Relaxed structures from a DFT study of Ag at the coincidence interface of Ir(111) with Ti-terminated TiN(111)

They can include metastable forms and reference structures, such as a clean host or a free molecule. Learned potentials proposed many of the starting structures, and made any amorphous part.

A periodic cell (AgIr95N39Ti52), relaxed in r2SCAN with the first 42 atoms held:
187
Lattice="10.8748 0 0 -5.4374 9.4178 0 5.4374 -3.1393 22.7769" pbc="T T T"
N 8.325 -2.415 18.509
N 11.258 -1.698 18.538
N 14.237 -1.001 18.509
N 6.295 -0.256 18.518
N 9.211 0.513 18.538
N 12.149 1.181 18.538
N 10.056 3.412 18.509
N 2.066 4.091 18.518
N 7.945 5.579 18.518
N -0.002 6.277 18.484
N 4.222 1.892 18.575
N 7.121 2.71 18.575
N 4.963 4.812 18.575
Ti 12.946 -2.128 19.702
Ti 5.066 -1.48 19.694
Ti 7.995 -0.733 19.702
Ti 10.873 -0.001 19.678
Ti 2.955 0.66 19.691
Ti 5.984 1.402 19.691
Ti 8.822 2.229 19.691
Ti 11.678 2.857 19.702
Ti 3.658 3.531 19.691
Ti 6.664 4.481 19.691
Ti 9.62 5.127 19.694
Ti 1.621 5.767 19.694
Ti 4.53 6.526 19.691
Ir 9.544 -0.803 21.832
Ir 12.232 -0.751 21.832
Ir 10.843 1.551 21.832
Ir -0.002 6.277 21.841
Ir 4.015 -0.765 21.875
Ir 6.721 -0.771 21.879
Ir 8.104 1.493 21.891
Ir 2.676 1.65 21.891
Ir 9.526 3.86 21.875
Ir 1.407 3.979 21.879
Ir 8.178 6.206 21.879
Ir 2.766 6.319 21.875
Ir 5.526 6.272 21.891
Ir 5.365 1.597 22.014
Ir 6.806 3.848 22.014
Ir 4.136 3.97 22.014
Ir -0.028 1.554 1.376
Ir 2.699 1.564 1.364
Ir 5.457 1.567 1.365
Ir 8.159 1.552 1.366
Ir -1.408 3.919 1.402
Ir 1.315 3.893 1.398
Ir 4.062 3.897 1.362
Ir 6.778 3.938 1.364
Ir 2.736 6.237 1.402
Ir -2.723 6.319 1.404
Ir -0.005 6.276 1.44
Ir 5.435 6.284 1.373
Ir 1.395 8.61 1.398
Ir 4.092 8.616 1.379
Ir -4.083 8.657 1.382
Ir -1.342 8.667 1.404
Ir 1.349 0.782 3.587
Ir 4.077 0.796 3.596
Ir 6.795 0.778 3.594
Ir 9.502 0.772 3.591
Ir -0.027 3.127 3.596
Ir 2.709 3.131 3.59
Ir 5.431 3.132 3.591
Ir 8.133 3.127 3.596
Ir -1.385 5.495 3.603
Ir 1.356 5.475 3.603
Ir 4.088 5.478 3.593
Ir 6.788 5.491 3.592
Ir 2.727 7.831 3.596
Ir 5.438 7.843 3.591
Ir -2.725 7.866 3.597
Ir 0.003 7.853 3.607
Ir 2.711 -0.001 5.815
Ir 5.449 0.002 5.806
Ir 8.162 -0.003 5.808
Ir 10.868 -0.006 5.816
Ir 1.348 2.317 5.778
Ir 4.065 2.346 5.825
Ir 6.793 2.353 5.816
Ir 9.514 2.354 5.822
Ir -0.034 4.706 5.77
Ir 2.725 4.696 5.776
Ir 5.421 4.704 5.814
Ir 8.132 4.715 5.808
Ir 1.362 7.042 5.804
Ir 4.071 7.049 5.812
Ir -1.373 7.064 5.798
Ir 6.776 7.069 5.811
Ir 4.107 -0.773 8.008
Ir 6.826 -0.803 8.005
Ir 9.514 -0.823 8.043
Ir 12.235 -0.767 8.043
Ir 2.762 1.514 8.043
Ir 10.81 1.509 8.046
Ir 5.448 1.569 8.032
Ir 8.138 1.573 8.043
Ag 1.321 3.852 8.027
Ir 4.108 3.891 8.028
Ir 6.761 3.928 8.03
Ir 9.418 3.93 8.013
Ir -0.033 6.303 7.965
Ir 2.727 6.253 8.007
Ir 5.419 6.253 8.039
Ir 8.125 6.304 8.002
Ir 1.277 5.403 10.223
Ir -1.385 5.539 10.167
Ir 0.053 7.804 10.176
Ir 4.146 0.748 10.311
Ir 6.839 0.745 10.308
Ir 1.313 0.801 10.339
Ir 8.103 3.189 10.302
Ir 4.003 5.424 10.292
Ir 6.768 5.546 10.314
Ir 2.736 7.752 10.302
Ir -2.682 7.907 10.291
Ir 9.493 0.727 10.358
Ir -0.14 3.119 10.372
Ir 2.666 3.083 10.377
Ir 5.42 3.128 10.357
Ir 5.454 7.856 10.357
Ti 4.894 -1.4 12.498
Ti 7.925 -0.66 12.5
Ti 10.876 -0.004 12.508
Ti 2.881 0.741 12.484
Ti 5.81 1.48 12.497
Ti 8.811 2.132 12.484
Ti 0.902 2.9 12.51
Ti 3.814 3.643 12.5
Ti 6.693 4.286 12.495
Ti 9.655 4.95 12.506
Ti 1.777 5.893 12.491
Ti 4.636 6.55 12.48
Ti 7.488 7.188 12.496
N 9.601 -1.186 13.647
N 12.537 -0.513 13.646
N 0.474 4.608 13.626
N -1.684 6.713 13.612
N 1.215 7.529 13.615
N 4.578 0.258 13.67
N 7.513 1.001 13.675
N 10.49 1.696 13.653
N 2.547 2.414 13.689
N 5.441 3.14 13.707
N 8.372 3.841 13.665
N 3.368 5.326 13.672
N 6.256 6.003 13.677
Ti 6.264 -0.228 14.848
Ti 7.945 5.542 14.845
Ti 0.002 6.283 14.814
Ti 11.278 -1.698 14.868
Ti 3.331 -0.977 14.852
Ti 9.203 0.5 14.872
Ti 12.143 1.195 14.876
Ti 4.191 1.927 14.866
Ti 7.118 2.667 14.861
Ti 10.053 3.375 14.862
Ti 2.106 4.115 14.853
Ti 5.014 4.829 14.864
Ti 2.93 7.023 14.856
N 12.957 -2.185 16.087
N 5.015 -1.451 16.076
N 7.94 -0.711 16.088
N 10.875 -0.002 16.093
N 2.934 0.71 16.101
N 5.86 1.453 16.114
N 8.792 2.185 16.101
N 11.727 2.897 16.091
N 3.768 3.618 16.116
N 6.688 4.347 16.113
N 9.624 5.071 16.076
N 1.671 5.802 16.078
N 4.586 6.52 16.1
Ti 6.685 -1.927 17.325
Ti 9.607 -1.198 17.316
Ti 12.545 -0.501 17.319
Ti 4.609 0.23 17.343
Ti 7.542 0.977 17.332
Ti 10.47 1.697 17.317
Ti 2.509 2.396 17.334
Ti 8.366 3.876 17.343
Ti 0.426 4.588 17.327
Ti 3.333 5.306 17.341
Ti 6.257 6.043 17.331
Ti 9.198 6.751 17.327
Ti 5.437 3.138 17.378

A periodic cell (AgIr95N39Ti52), relaxed in r2SCAN with the first 42 atoms held:
187
Lattice="10.8748 0 0 -5.4374 9.4178 0 5.4374 -3.1393 22.7769" pbc="T T T"
N 8.325 -2.415 18.509
N 11.258 -1.698 18.538
N 14.237 -1.001 18.509
N 6.295 -0.256 18.518
N 9.211 0.513 18.538
N 12.149 1.181 18.538
N 10.056 3.412 18.509
N 2.066 4.091 18.518
N 7.945 5.579 18.518
N -0.002 6.277 18.484
N 4.222 1.892 18.575
N 7.121 2.71 18.575
N 4.963 4.812 18.575
Ti 12.946 -2.128 19.702
Ti 5.066 -1.48 19.694
Ti 7.995 -0.733 19.702
Ti 10.873 -0.001 19.678
Ti 2.955 0.66 19.691
Ti 5.984 1.402 19.691
Ti 8.822 2.229 19.691
Ti 11.678 2.857 19.702
Ti 3.658 3.531 19.691
Ti 6.664 4.481 19.691
Ti 9.62 5.127 19.694
Ti 1.621 5.767 19.694
Ti 4.53 6.526 19.691
Ir 9.544 -0.803 21.832
Ir 12.232 -0.751 21.832
Ir 10.843 1.551 21.832
Ir -0.002 6.277 21.841
Ir 4.015 -0.765 21.875
Ir 6.721 -0.771 21.879
Ir 8.104 1.493 21.891
Ir 2.676 1.65 21.891
Ir 9.526 3.86 21.875
Ir 1.407 3.979 21.879
Ir 8.178 6.206 21.879
Ir 2.766 6.319 21.875
Ir 5.526 6.272 21.891
Ir 5.365 1.597 22.014
Ir 6.806 3.848 22.014
Ir 4.136 3.97 22.014
Ir -0.027 1.564 1.382
Ir 2.701 1.572 1.366
Ir 5.457 1.572 1.366
Ir 8.157 1.559 1.366
Ir -1.408 3.925 1.403
Ir 1.317 3.898 1.397
Ir 4.064 3.903 1.366
Ir 6.779 3.945 1.366
Ir 2.738 6.242 1.403
Ir -2.727 6.326 1.398
Ir -0.004 6.28 1.441
Ir 5.442 6.29 1.368
Ir 1.396 8.615 1.397
Ir 4.091 8.619 1.382
Ir -4.079 8.658 1.382
Ir -1.342 8.673 1.402
Ir 1.349 0.796 3.587
Ir 4.078 0.805 3.597
Ir 6.794 0.788 3.595
Ir 9.506 0.779 3.589
Ir -0.025 3.128 3.596
Ir 2.712 3.14 3.595
Ir 5.433 3.142 3.592
Ir 8.134 3.137 3.598
Ir -1.376 5.499 3.607
Ir 1.358 5.485 3.606
Ir 4.086 5.483 3.597
Ir 6.791 5.497 3.595
Ir 2.736 7.84 3.595
Ir -2.728 7.877 3.596
Ir 0.002 7.86 3.605
Ir 5.441 7.851 3.588
Ir 2.714 0.006 5.815
Ir 5.449 0.002 5.816
Ir 8.165 0.007 5.812
Ir 10.869 0.005 5.816
Ir 1.349 2.346 5.814
Ir 4.079 2.353 5.818
Ir 6.794 2.367 5.817
Ir 9.507 2.36 5.814
Ir -0.012 4.676 5.767
Ir 2.703 4.698 5.817
Ir 5.424 4.711 5.818
Ir 8.143 4.731 5.817
Ir -1.395 7.092 5.765
Ir 1.388 7.08 5.765
Ir 4.073 7.066 5.813
Ir 6.781 7.08 5.814
Ag -0.011 6.286 7.936
Ir 9.524 -0.802 8.044
Ir 12.24 -0.756 8.044
Ir 4.083 -0.71 8.013
Ir 6.849 -0.732 8.01
Ir 2.728 1.573 8.044
Ir 5.455 1.585 8.035
Ir 8.145 1.592 8.041
Ir 10.843 1.576 8.044
Ir 1.364 3.857 8.013
Ir 4.067 3.904 8.035
Ir 6.771 3.946 8.035
Ir 9.446 3.908 8.013
Ir 2.762 6.242 8.009
Ir 5.417 6.271 8.041
Ir 8.076 6.31 8.012
Ir 1.273 5.471 10.191
Ir -1.366 5.582 10.2
Ir 0.056 7.813 10.193
Ir 4.139 0.782 10.317
Ir 6.853 0.782 10.321
Ir 2.67 3.1 10.325
Ir -0.089 3.162 10.288
Ir 8.123 3.214 10.317
Ir 4.019 5.447 10.315
Ir 6.759 5.559 10.325
Ir 2.733 7.779 10.281
Ir -2.673 7.919 10.29
Ir 1.323 0.808 10.358
Ir 9.509 0.759 10.354
Ir 5.431 3.147 10.352
Ir 5.457 7.874 10.355
Ti 4.894 -1.403 12.491
Ti 7.919 -0.669 12.499
Ti 10.873 -0.008 12.508
Ti 2.876 0.729 12.489
Ti 5.803 1.473 12.499
Ti 8.795 2.119 12.486
Ti 0.9 2.882 12.5
Ti 3.814 3.641 12.5
Ti 6.691 4.283 12.5
Ti 9.635 4.927 12.489
Ti 1.788 5.862 12.487
Ti 4.64 6.548 12.488
Ti 7.491 7.183 12.498
N 9.597 -1.19 13.647
N 12.535 -0.52 13.649
N 10.485 1.691 13.648
N 0.469 4.596 13.609
N -1.685 6.705 13.61
N 1.219 7.512 13.606
N 4.576 0.25 13.673
N 7.507 0.992 13.68
N 2.544 2.409 13.68
N 5.437 3.134 13.707
N 8.363 3.831 13.673
N 3.372 5.318 13.675
N 6.257 6 13.682
Ti 6.262 -0.238 14.846
Ti 2.102 4.105 14.849
Ti 7.944 5.537 14.848
Ti 0 6.272 14.8
Ti 11.277 -1.701 14.871
Ti 3.33 -0.981 14.858
Ti 9.201 0.495 14.869
Ti 12.139 1.193 14.87
Ti 4.186 1.922 14.865
Ti 7.111 2.66 14.863
Ti 10.051 3.369 14.857
Ti 5.011 4.823 14.865
Ti 2.927 7.015 14.855
N 12.956 -2.189 16.088
N 5.015 -1.458 16.074
N 7.939 -0.715 16.087
N 10.873 -0.004 16.094
N 2.932 0.707 16.101
N 5.857 1.448 16.114
N 8.791 2.181 16.101
N 11.725 2.893 16.087
N 3.765 3.614 16.114
N 6.687 4.343 16.114
N 9.624 5.067 16.074
N 1.669 5.797 16.074
N 4.585 6.517 16.101
Ti 6.684 -1.929 17.324
Ti 9.605 -1.201 17.317
Ti 12.545 -0.502 17.318
Ti 4.609 0.23 17.343
Ti 7.542 0.975 17.332
Ti 10.47 1.694 17.317
Ti 2.508 2.394 17.332
Ti 8.366 3.874 17.343
Ti 0.425 4.588 17.325
Ti 3.333 5.305 17.342
Ti 6.257 6.042 17.332
Ti 9.199 6.749 17.326
Ti 5.436 3.137 17.379

A periodic cell (AgIr95N39Ti52), relaxed in r2SCAN with the first 42 atoms held:
187
Lattice="10.8748 0 0 -5.4374 9.4178 0 5.4374 -3.1393 22.7769" pbc="T T T"
N 8.325 -2.415 18.509
N 11.258 -1.698 18.538
N 14.237 -1.001 18.509
N 6.295 -0.256 18.518
N 9.211 0.513 18.538
N 12.149 1.181 18.538
N 10.056 3.412 18.509
N 2.066 4.091 18.518
N 7.945 5.579 18.518
N -0.002 6.277 18.484
N 4.222 1.892 18.575
N 7.121 2.71 18.575
N 4.963 4.812 18.575
Ti 12.946 -2.128 19.702
Ti 5.066 -1.48 19.694
Ti 7.995 -0.733 19.702
Ti 10.873 -0.001 19.678
Ti 2.955 0.66 19.691
Ti 5.984 1.402 19.691
Ti 8.822 2.229 19.691
Ti 11.678 2.857 19.702
Ti 3.658 3.531 19.691
Ti 6.664 4.481 19.691
Ti 9.62 5.127 19.694
Ti 1.621 5.767 19.694
Ti 4.53 6.526 19.691
Ir 9.544 -0.803 21.832
Ir 12.232 -0.751 21.832
Ir 10.843 1.551 21.832
Ir -0.002 6.277 21.841
Ir 4.015 -0.765 21.875
Ir 6.721 -0.771 21.879
Ir 8.104 1.493 21.891
Ir 2.676 1.65 21.891
Ir 9.526 3.86 21.875
Ir 1.407 3.979 21.879
Ir 8.178 6.206 21.879
Ir 2.766 6.319 21.875
Ir 5.526 6.272 21.891
Ir 5.365 1.597 22.014
Ir 6.806 3.848 22.014
Ir 4.136 3.97 22.014
Ir -0.025 1.56 1.378
Ir 2.7 1.57 1.365
Ir 5.459 1.571 1.364
Ir 8.16 1.557 1.365
Ir -1.408 3.925 1.403
Ir 1.318 3.898 1.398
Ir 4.063 3.902 1.366
Ir 6.78 3.945 1.365
Ir 2.738 6.242 1.404
Ir -2.727 6.325 1.396
Ir -0.004 6.279 1.441
Ir 5.443 6.292 1.368
Ir 1.397 8.613 1.398
Ir 4.095 8.62 1.377
Ir -4.08 8.658 1.379
Ir -1.343 8.669 1.403
Ir 1.349 0.794 3.585
Ir 4.079 0.803 3.591
Ir 6.798 0.785 3.594
Ir 9.507 0.778 3.588
Ir -0.024 3.132 3.594
Ir 2.712 3.138 3.594
Ir 5.435 3.14 3.587
Ir 8.137 3.134 3.594
Ir -1.373 5.498 3.609
Ir 1.361 5.483 3.604
Ir 4.085 5.484 3.593
Ir 6.791 5.496 3.595
Ir 2.732 7.838 3.597
Ir 5.44 7.85 3.587
Ir -2.72 7.873 3.6
Ir 0.007 7.859 3.605
Ir 2.716 0.003 5.804
Ir 5.454 0.011 5.808
Ir 8.169 0.007 5.81
Ir 10.87 0.003 5.817
Ir 1.351 2.342 5.81
Ir 4.079 2.35 5.814
Ir 6.798 2.363 5.816
Ir 9.508 2.356 5.811
Ir -0.016 4.704 5.793
Ir 2.713 4.691 5.809
Ir 5.43 4.713 5.81
Ir 8.136 4.724 5.805
Ir -1.369 7.078 5.793
Ir 1.369 7.063 5.798
Ir 4.076 7.062 5.814
Ir 6.783 7.076 5.802
Ir 4.11 -0.755 8.004
Ir 6.836 -0.78 8.002
Ir 9.524 -0.802 8.042
Ir 12.243 -0.762 8.035
Ir 2.726 1.555 7.995
Ir 5.449 1.588 8.034
Ir 8.146 1.584 8.037
Ir 1.316 3.904 7.989
Ir 4.092 3.91 8.003
Ir 6.774 3.94 8.025
Ir 9.471 3.949 8.003
Ir 2.718 6.226 8.018
Ir -0.009 6.284 7.958
Ir 5.428 6.268 8.031
Ir 8.129 6.319 8.003
Ir 10.855 1.578 8.055
Ir 1.278 5.477 10.183
Ir -1.374 5.565 10.167
Ir 0.055 7.827 10.168
Ir 4.182 0.744 10.322
Ir 6.858 0.775 10.311
Ir -0.145 3.142 10.311
Ag 2.656 3.092 10.302
Ir 8.124 3.22 10.311
Ir 4.05 5.469 10.3
Ir 6.776 5.555 10.31
Ir 2.742 7.765 10.296
Ir -2.676 7.939 10.293
Ir 9.511 0.749 10.356
Ir 1.298 0.763 10.353
Ir 5.47 3.14 10.353
Ir 5.461 7.863 10.363
Ti 4.894 -1.417 12.502
Ti 7.916 -0.665 12.497
Ti 10.863 -0.012 12.517
Ti 2.868 0.699 12.479
Ti 5.801 1.471 12.496
Ti 8.785 2.121 12.487
Ti 0.852 2.873 12.519
Ti 3.861 3.676 12.541
Ti 6.697 4.29 12.499
Ti 9.644 4.935 12.497
Ti 1.778 5.876 12.501
Ti 4.637 6.553 12.497
Ti 7.491 7.179 12.495
N 2.552 2.413 13.637
N 0.467 4.599 13.62
N -1.685 6.702 13.615
N 1.215 7.518 13.616
N 9.593 -1.189 13.654
N 12.53 -0.524 13.652
N 4.575 0.247 13.671
N 7.505 0.993 13.684
N 10.475 1.693 13.655
N 5.436 3.139 13.709
N 8.364 3.834 13.673
N 3.374 5.327 13.677
N 6.257 6.004 13.685
Ti 6.263 -0.236 14.849
Ti 2.102 4.1 14.839
Ti 7.945 5.54 14.849
Ti -0.001 6.273 14.813
Ti 11.278 -1.696 14.876
Ti 3.33 -0.984 14.856
Ti 9.199 0.499 14.872
Ti 12.149 1.201 14.859
Ti 4.175 1.92 14.857
Ti 7.103 2.664 14.862
Ti 10.045 3.371 14.864
Ti 5.015 4.83 14.878
Ti 2.927 7.013 14.857
N 12.957 -2.188 16.09
N 5.013 -1.457 16.076
N 7.938 -0.714 16.09
N 10.873 0 16.094
N 2.932 0.708 16.099
N 5.854 1.45 16.113
N 8.786 2.183 16.102
N 11.726 2.893 16.087
N 3.763 3.613 16.112
N 6.687 4.345 16.117
N 9.623 5.068 16.078
N 1.67 5.795 16.076
N 4.585 6.521 16.104
Ti 6.683 -1.927 17.328
Ti 9.602 -1.202 17.321
Ti 12.545 -0.501 17.317
Ti 4.61 0.23 17.341
Ti 7.543 0.976 17.334
Ti 10.472 1.692 17.317
Ti 2.508 2.394 17.333
Ti 8.365 3.875 17.343
Ti 0.426 4.587 17.325
Ti 3.33 5.306 17.343
Ti 6.257 6.042 17.334
Ti 9.197 6.749 17.329
Ti 5.435 3.135 17.38

A slab (AgIr96N39Ti52, net moment 7.5 μB), relaxed in r2SCAN with the first 42 atoms held:
188
Lattice="10.8748 0 0 -5.4374 9.4178 0 0 0 33.45" pbc="T T F"
N 9.21 0.513 12.511
N 1.273 1.18 12.511
N 4.221 1.892 12.548
N 7.12 2.71 12.548
N -0.82 3.412 12.482
N 2.065 4.091 12.491
N 4.962 4.812 12.548
N -2.931 5.579 12.491
N -0.003 6.277 12.458
N 2.887 7.002 12.482
N 5.82 7.72 12.511
N -2.076 8.417 12.482
N 0.857 9.162 12.491
Ti 2.953 0.66 13.664
Ti 5.983 1.402 13.664
Ti 8.821 2.228 13.664
Ti 0.802 2.857 13.676
Ti 3.657 3.531 13.664
Ti 6.663 4.481 13.664
Ti -1.256 5.127 13.667
Ti 1.619 5.767 13.667
Ti 4.529 6.525 13.664
Ti -3.367 7.29 13.676
Ti -0.372 7.937 13.667
Ti 2.556 8.684 13.676
Ti 5.435 9.417 13.651
Ir -0.034 1.551 15.805
Ir -1.351 3.859 15.848
Ir -0.003 6.277 15.814
Ir 2.764 6.319 15.848
Ir 4.106 8.614 15.805
Ir -4.081 8.667 15.805
Ir -1.423 8.653 15.848
Ir 8.103 1.493 15.865
Ir 2.675 1.649 15.865
Ir 1.406 3.979 15.853
Ir -2.698 6.206 15.853
Ir 5.525 6.271 15.865
Ir 1.283 8.647 15.853
Ir 5.364 1.596 15.988
Ir 6.804 3.847 15.988
Ir 4.135 3.97 15.988
Ag 5.855 7.728 4.392
Ti -0.008 0.012 6.521
Ti 2.922 0.722 6.495
Ti 5.852 1.448 6.504
Ti 8.776 2.17 6.5
Ti 0.835 2.896 6.5
Ti 3.766 3.619 6.505
Ti 6.686 4.347 6.501
Ti -1.259 5.065 6.501
Ti 1.671 5.796 6.501
Ti 4.589 6.508 6.523
Ti -3.338 7.24 6.523
Ti -0.424 7.973 6.499
Ti 2.51 8.693 6.494
N 4.598 0.243 7.612
N 7.524 0.967 7.611
N -0.422 1.7 7.615
N 2.512 2.411 7.612
N 5.437 3.137 7.616
N 8.359 3.861 7.612
N 0.416 4.585 7.61
N 3.336 5.301 7.62
N 6.268 6.032 7.613
N -1.667 6.757 7.615
N 1.251 7.488 7.608
N 4.176 8.21 7.607
N -3.767 8.932 7.608
Ti 9.197 0.486 8.819
Ti 1.256 1.204 8.82
Ti 4.185 1.929 8.826
Ti 7.106 2.659 8.826
Ti -0.843 3.378 8.818
Ti 2.09 4.1 8.817
Ti 5.014 4.822 8.831
Ti -2.935 5.555 8.821
Ti -0.005 6.278 8.811
Ti 2.924 6.999 8.822
Ti 5.849 7.724 8.822
Ti -2.09 8.454 8.822
Ti 0.839 9.177 8.815
N 10.871 0 10.065
N 2.93 0.717 10.065
N 5.856 1.452 10.074
N 8.782 2.18 10.066
N 0.841 2.893 10.06
N 3.763 3.614 10.075
N 6.683 4.345 10.075
N -1.258 5.069 10.055
N 1.669 5.792 10.055
N 4.589 6.517 10.068
N -3.355 7.239 10.061
N -0.419 7.968 10.054
N 2.506 8.7 10.059
Ti 4.613 0.233 11.317
Ti 7.543 0.977 11.311
Ti -0.409 1.695 11.297
Ti 2.509 2.391 11.311
Ti 8.36 3.879 11.317
Ti 0.423 4.585 11.309
Ti 3.33 5.301 11.319
Ti 6.251 6.044 11.312
Ti -1.68 6.754 11.31
Ti 1.249 7.492 11.308
Ti 4.168 8.217 11.297
Ti -3.768 8.919 11.297
Ti 5.435 3.138 11.351
Ir 1.344 0.803 18.115
Ir 9.502 0.763 18.115
Ir 0.006 3.152 18.119
Ir -1.343 5.479 18.135
Ir 1.357 5.517 18.135
Ir -2.714 7.833 18.119
Ir -0.025 7.837 18.136
Ir 2.699 7.848 18.119
Ir 5.457 7.848 18.115
Ir 4.033 0.782 18.155
Ir 6.756 0.759 18.152
Ir 5.434 3.138 18.193
Ir 8.176 3.102 18.155
Ir 2.713 3.184 18.151
Ir 4.094 5.53 18.155
Ir 6.833 5.472 18.151
Ir 8.152 0 20.343
Ir -1.349 2.341 20.345
Ir 1.36 2.354 20.343
Ir 0.008 4.705 20.344
Ir -1.369 7.055 20.344
Ir 1.354 7.072 20.345
Ir 4.08 7.079 20.345
Ir 6.795 7.06 20.343
Ir -2.737 9.412 20.345
Ir 5.435 9.417 20.334
Ir 6.797 2.344 20.364
Ir 4.067 2.356 20.364
Ir -2.708 4.693 20.354
Ir 2.723 4.726 20.354
Ir 5.442 4.714 20.364
Ir -0.021 9.413 20.354
Ir -0.001 1.566 22.577
Ir 2.713 1.566 22.578
Ir 5.435 1.566 22.578
Ir 8.158 1.566 22.578
Ir -1.359 3.921 22.571
Ir 1.357 3.922 22.57
Ir 4.074 3.925 22.578
Ir 6.797 3.923 22.578
Ir -2.721 6.278 22.571
Ir -0.002 6.277 22.564
Ir 2.717 6.28 22.571
Ir 5.435 6.282 22.578
Ir -4.083 8.632 22.577
Ir -1.365 8.631 22.571
Ir 1.358 8.632 22.57
Ir 4.077 8.634 22.577
Ir 1.357 0.782 24.786
Ir 4.075 0.782 24.783
Ir 6.795 0.783 24.783
Ir 9.515 0.783 24.787
Ir 0 3.138 24.782
Ir 2.716 3.139 24.782
Ir 5.436 3.138 24.784
Ir 8.157 3.137 24.783
Ir -1.359 5.491 24.78
Ir 1.357 5.495 24.779
Ir 4.076 5.495 24.783
Ir 6.796 5.493 24.782
Ir -2.721 7.845 24.782
Ir -0.004 7.846 24.779
Ir 2.715 7.848 24.783
Ir 5.435 7.848 24.787
Ir 8.154 0.001 26.956
Ir -1.359 2.353 26.956
Ir 1.361 2.353 26.956
Ir 4.077 2.352 26.954
Ir 6.795 2.353 26.954
Ir 0.001 4.707 26.952
Ir 2.718 4.708 26.953
Ir 5.436 4.707 26.954
Ir 8.156 4.706 26.953
Ir -1.361 7.06 26.952
Ir 1.358 7.063 26.952
Ir 4.076 7.063 26.956
Ir 6.794 7.06 26.956
Ir -2.72 9.415 26.956
Ir -0.003 9.416 26.953
Ir 5.436 9.417 26.958
